Calculated properties

HSE06 ΔSCF on r2SCAN geometries run on monoclinic HfO2 [P21/c], N on O's site next to Sr on Hf's site, charge -1, on the O site with 3 Hf at 2.04 to 2.14 Å, atom: Sr with 6 O at 2.27 to 2.64 Å and 1 N at 2.68 Å, part of the defect (remark: such values missed their lab check, which had only other elements) finished: core-level Sr 3d binding-energy shift (relative to Sr on Hf's site at charge -2) = 1.35 eV
r2SCAN ΔSCF on r2SCAN+rVV10 geometries run on α-cristobalite SiO2(101) with 4.9 single silanols per nm², surface O atom (bonded to H and Si, and to Al of the adsorbate; 0.1 Å below the adsorbate-free surface's top heavy atom) beside the adsorbed product of the step O-AlEt2* + O3 → O-AlEt(OOOEt)* (earlier: AlEt3 monomer binds at O-H and loses Et as C2H6), coverage 0.61 per nm² (remark: its lab check passed, but had no case like this; the product may have lower forms) finished: core-level O 1s binding energy (from the vacuum level of the adsorbate-free surface, calibrated to one measured line) = 539.93 eV, core-level O 1s binding-energy shift (relative to the substrate's own line) = 1.95 eV, initial-state part of the O 1s shift (relative to the substrate's own line) = 1.67 eV, final-state (screening) part of the O 1s shift (relative to the substrate's own line) = 0.28 eV